Calculated properties

crystal & space group & theory & result \\
\hline
Ag3ZrBr8 & R-3m & r2SCAN+rVV10 & saturation magnetic polarisation J_s 0.034 T; Fermi-level spin polarization -72 % \\
C16H22N8NiO10 & P-1 & r2SCAN+rVV10 & saturation magnetic polarisation J_s 0.045 T \\